Calculated properties

DFT (r2SCAN) run on Ag3AsSe3(11-20) surface [R3c, rhombohedral], Se-terminated, with a half-occupied layer of As and Ag beneath, from the bulk band edges finished: ionization potential = 4.90 eV
r2SCAN+U run on Ca2CoSi2O7 [P-421m], (110) surface, ending in Ca over 2 O, from the bulk band edges finished: ionization potential = 5.15 eV
hybrid DFT (HSE06) run on ordered BaTe0.5Se0.5(10-11) surface [R-3m, rhombohedral], terminated by a half-occupied layer of Se, with Ba beneath, from the bulk band edges finished: ionization potential = 5.17 eV
hybrid DFT (HSE06) run on Ba6SrZr(BO3)6(10-11) surface [R-3, rhombohedral], Ba-terminated, with 2 O beneath, from the bulk band edges finished: ionization potential = 4.93 eV
DFT (r2SCAN) run on Bi14MoO24(112) surface [P1, triclinic], BiO-terminated, with Bi2O2 and BiO3 beneath, from the bulk band edges finished: ionization potential = 5.43 eV
hybrid DFT (HSE06) run on Mg(NO3)2·2H2O [P21/c], (001) surface, ending in O over half a plane of O and N, from the bulk band edges finished: ionization potential = 9.35 eV
hybrid DFT (HSE06) run on LaCuMnSe3(101) surface [P21/m, monoclinic], Se-terminated, with Mn beneath, from the bulk band edges finished: ionization potential = 5.90 eV
hybrid DFT (HSE06) run on AgAl3As2Se2(114) surface [P-4m2, tetragonal], AgAl3As2Se2-terminated, with AgAl3As2Se2 beneath, from the bulk band edges finished: ionization potential = 5.77 eV
DFT (r2SCAN) run on La3BO3N2(101) surface [Pnma, orthorhombic], LaN-terminated, with O beneath, from the bulk band edges finished: ionization potential = 3.47 eV
DFT (r2SCAN) run on Bi2Te2O7(010) surface [C2/m, monoclinic], Bi-terminated, with 2 O beneath, from the bulk band edges finished: ionization potential = 5.27 eV
DFT (r2SCAN) run on Sr2CaTeO6(10-1) surface [P21/c, monoclinic], O-terminated, with O and O beneath, from the bulk band edges finished: ionization potential = 6.55 eV
DFT (r2SCAN) run on zircon-type YAsO4(101) surface [I41/amd, tetragonal], Y-terminated, with 2 O beneath, from the bulk band edges finished: ionization potential = 6.05 eV
hybrid DFT (HSE06) run on ordered CuGa0.5Al0.5S2(101) surface [I-4, tetragonal], S-terminated, with Ga, S and Al beneath, from the bulk band edges finished: ionization potential = 6.19 eV
DFT (r2SCAN) run on CaMgB14(010) surface [Imma, orthorhombic], terminated by a half-occupied layer of CaMg, with B beneath, from the bulk band edges finished: ionization potential = 3.95 eV
hybrid DFT (HSE06) run on Sr2Cu2ZrSe5(20-1) surface [C2/m, monoclinic], terminated by a half-occupied layer of ZrSe2, with Cu beneath, from the bulk band edges finished: ionization potential = 5.80 eV
hybrid DFT (HSE06) run on Lu2Ti2O7 [C2/m], (111) surface, ending in O over O and Lu, from the bulk band edges finished: ionization potential = 7.43 eV
DFT (r2SCAN) run on BaZn2F6(10-10) surface [P-31m, trigonal], terminated by 2 F, with Zn beneath, from the bulk band edges finished: ionization potential = 8.03 eV
r2SCAN+U run on La2CoFeO6(10-11) surface [R-3, rhombohedral], terminated by a half-occupied layer of LaO, with O and Co beneath, from the bulk band edges finished: ionization potential = 5.20 eV
DFT (r2SCAN) run on MgRhF6 [R-3], (0001) surface, ending in Mg over 3 F, from the bulk band edges finished: ionization potential = 8.74 eV
hybrid DFT (HSE06) run on Bi2Cu2O2TeS [P4mm], (101) surface, ending in S over Cu, from the bulk band edges finished: ionization potential = 5.09 eV
hybrid DFT (HSE06) run on CuScS2(10-12) surface [P3m1, trigonal], S-terminated, with Sc beneath, from the bulk band edges finished: ionization potential = 5.54 eV
DFT (r2SCAN) run on HfOS [P213], (111) surface, ending in 3 S over 3 Hf, from the bulk band edges finished: ionization potential = 7.25 eV
r2SCAN+U run on triclinic CoV2O6(010) surface, terminated by O (out of 3 O), with 2 O (out of 3 O) and V beneath, from the bulk band edges finished: ionization potential = 7.49 eV
hybrid DFT (HSE06) run on rhombohedral GdOF(01-12) surface, OF-terminated, with Gd beneath, from the bulk band edges finished: ionization potential = 7.32 eV
DFT (r2SCAN) run on La3Ta2N5Se2 [I4/mmm], (101) surface, ending in half a plane of La over N, from the bulk band edges finished: ionization potential = 3.59 eV
DFT (r2SCAN) run on ordered Cd0.5Zn0.5GeAs2(001) surface [I-4, tetragonal], terminated by a half-occupied layer of As, with ZnGe beneath, from the bulk band edges finished: ionization potential = 5.16 eV
hybrid DFT (HSE06) run on Bi2(SO4)3 [R-3], (0001) surface, ending in BiO3 over S3O3, from the bulk band edges finished: ionization potential = 8.52 eV
DFT (r2SCAN) run on SrSi2B2O8(100) surface [Pnma, orthorhombic], terminated by O (out of 3 O), with 2 B, 2 O (out of 3 O), 2 O, Sr, 2 O, 2 Si, O, O, 2 Si, 2 O, Sr, 2 O and 3 O beneath, from the bulk band edges finished: ionization potential = 7.06 eV
hybrid DFT (HSE06) run on Sr2BN2Cl(101) surface [Pnma, orthorhombic], Sr-terminated, with N, Cl and B beneath, from the bulk band edges finished: ionization potential = 3.64 eV
DFT (r2SCAN) run on SrIr2O6(2-1-14) surface [P-31m, trigonal], terminated by SrO (out of SrIr2O2), with 2 O, Ir2O (out of SrIr2O2) and 2 O beneath, from the bulk band edges finished: ionization potential = 4.83 eV
r2SCAN+rVV10 run on ordered Mg0.75Cd0.25Te(100) surface [P-4m2, tetragonal], Mg2Te2-terminated, with MgCdTe2 beneath, from the bulk band edges finished: ionization potential = 5.91 eV
DFT (r2SCAN) run on HfZrO4 [I41/a], (114) surface, ending in half a plane of O over half a plane of O and HfZr, from the bulk band edges finished: ionization potential = 8.28 eV